Be2GaAl5Si2N10(101) (space group P2_1, #4) by r2SCAN → surface energy 1.91 J/m²
MnFeSe2I (space group C2/m, #12) by r2SCAN+rVV10 → volume 25.9 Å³ per atom